Computed values

Calculations on BaSrW2O8 (100) in I-4m2 (film thickness 7.8 Å) with vdW-DF3-opt1 yield an EA of 2.71 eV.
With PBEsol, we obtain for a Ge atom occupying a Sn lattice site in a sheet of Ac2SnAt2 (on 1 of 7 sublattice sites) an EA of 4.07 eV.
With HSE06, we obtain for CdSn4Se5 (100) in I4/m (film thickness 9.3 Å) an EA of 3.59 eV.
Calculations on Ruddlesden-Popper strontium orthotitanate (100) (film thickness 5.8 Å) with MS-B86bl yield an EA of 1.57 eV.
Calculations on an ultrathin sheet of ordered PtS1.5Se0.5 in P2/m (1-layer) with r2SCAN yield an EA of 4.51 eV.
With optB88-vdW, we obtain for KAuC2 (110) in P4/mmm (film thickness 14.9 Å) an EA of 3.34 eV.
Calculations on Bi3GaO6 (001) in P2_1/c (film thickness 4.1 Å) with HISS+SOC (remark: doubtful: the cell's symmetry or starting geometry may have kept it from a lower structure) yield an EA of 3.07 eV.
With r2SCAN, we obtain for CdHg2S3 (010) in Cc (film thickness 6.2 Å) an EA of 4.41 eV.
With r2SCAN, we obtain for the (10-10) surface of LiRhS2 in P-3m1 (6.2 Å film) an EA of 5.39 eV.
With LDA, we obtain for ZrSnO4 (100) in I-4m2 (film thickness 7.9 Å) an EA of 4.42 eV.
Calculations on the (100) surface of CdHg4SSe4 in I-4m2 (6.4 Å film) with HISS yield an EA of 4.29 eV.
With r2SCAN, we obtain for Cd2OSe (100) in Cmc2_1 (film thickness 5.6 Å) an EA of 4.35 eV.
Calculations on a sheet of CoTeBr in C2/m (3 layers) with HSE06 yield an EA of 4.16 eV.
Calculations on ordered Si1.5Ge0.5C (100) in Pmn2_1 (film thickness 9.3 Å) with LDA yield an EA of 4.82 eV.
Calculations on double perovskite Sr2LuNbO6 (010) (film thickness 11.6 Å) with HISS yield an EA of 1.81 eV.
Calculations on Mn2ZrWO8 (010) in Cmmm (film thickness 7.0 Å) with HSE06 (remark: not the ground state) yield an EA of 4.91 eV.
Calculations on 3R-ScCuO2 (11-20) (film thickness 4.8 Å) with HSE06 yield an EA of 1.56 eV.
Calculations on a (001)-cut slab of yttria (≈13 Å thick, Y → Lu substitution at the outermost Y sites) with HSE06 yield an EA of 1.43 eV.
Calculations on the (110) surface of BaGeP2 in I-42d (20.3 Å film) with HSE06 yield an EA of 2.70 eV.
With HISS, we obtain for a F atom occupying an O lattice site (next to 2 Ge and 1 Pd) in a sheet of Pd2GeO6 (on 1 of 30 sublattice sites) an EA of 5.85 eV.
Calculations on a (001)-cut slab of calcium peroxide (≈14 Å thick, Ca → Ba substitution at the outermost Ca sites) with HLE16 yield an EA of 0.86 eV.
With r2SCAN+D3(BJ)-ATM, we obtain for In2Al2BAs5 (11-20) in R3m (film thickness 8.0 Å) an EA of 3.97 eV.
Calculations on the neutral F vacancy (site 1 of 3) in a sheet of Ge2SnF8 (33-atom supercell) with HISS (remark: doubtful) yield an EA of 4.47 eV.
Calculations on the (010) surface of Cs6AlSb3 in P21/m (9.7 Å film) with r2SCAN yield an EA of 1.65 eV.